First-principles data

With r²SCAN+D3(BJ)-ATM+SOC, we obtain for In6P3AsSb2 in P3m1 (-0.5% uniaxial strain along [1-100]) an energy relative to the unstrained structure of 0.165 meV/atom and a uniaxial normal stress (compression negative) of -0.368 GPa.

Calculations on Mg3Zn2S3Se2 in R3m, no. 160 (-1.5% uniaxial strain along [1-100]) with PBEsol yield an energy relative to the unstrained structure of 0.973 meV/atom and a uniaxial normal stress (compression negative) of -0.912 GPa.

Calculations on SiC (silicon carbide) in P3m1, no. 156 (-1.5% uniaxial strain along [11-20]) with PET-OMAD-S (machine-learned potential) yield an energy relative to the unstrained structure of 3.278 meV/atom and a uniaxial normal stress (compression negative) of -6.785 GPa.

With LDA, we obtain for B3 zinc(II) oxide (+2.4% uniaxial strain along [001], other dimensions held) an energy relative to the unstrained structure of 2.642 meV/atom and a uniaxial normal stress (compression negative) of 4.458 GPa.

Calculations on GeSi7 in P3m1 (-1% biaxial strain in the (10-10) plane) with OFR2 yield an energy relative to the unstrained structure of 2.962 meV/atom and an average in-plane stress (tensile positive) of -2.218 GPa.

With r²SCAN, we obtain for SrLa2S2F4 in I4/mmm, no. 139 (+1% biaxial strain in the (001) plane) an energy relative to the unstrained structure of 1.699 meV/atom and an average in-plane stress (tensile positive) of 1.480 GPa.

With LDA, we obtain for cubic calcium metasilicate perovskite (-1% uniaxial strain along [001]) an energy relative to the unstrained structure of 0.896 meV/atom and a uniaxial normal stress (compression negative) of -3.286 GPa.

Calculations on SnGe7Si4 in P1, no. 1 (+1.6% biaxial strain in the (001) plane, other dimensions held) with GFN1-xTB (tight binding) yield an energy relative to the unstrained structure of 6.476 meV/atom and an average in-plane stress (tensile positive) of 2.590 GPa.

Calculations on InGa3AlSb5 in R3m, no. 160 (-2% biaxial strain in the (0001) plane) with PET-OMat-S (machine-learned potential) yield an energy relative to the unstrained structure of 7.698 meV/atom and an average in-plane stress (tensile positive) of -2.036 GPa.

With PBEsol, we obtain for CdInPS in R3m (+2.4% uniaxial strain along [0001]) an energy relative to the unstrained structure of 3.621 meV/atom and a uniaxial normal stress (compression negative) of 2.175 GPa.

Calculations on SrCaCdAsSb in Cmc21, no. 36 (-2% uniaxial strain along [100]) with r²SCAN yield an energy relative to the unstrained structure of 2.976 meV/atom and a uniaxial normal stress (compression negative) of -1.615 GPa.

Calculations on Al4PAs3 in P-4m2, no. 115 (+3% biaxial strain in the (001) plane, other dimensions held) with r²SCAN yield an energy relative to the unstrained structure of 21.22 meV/atom and an average in-plane stress (tensile positive) of 4.804 GPa.